DFT results

BiSSc₃Se (No. 47), m/n superlattice, m = 1, n = 1 by DFT (PBEsol) -> DOS near EF (about ±0.4 eV) 0.528 states/eV per atom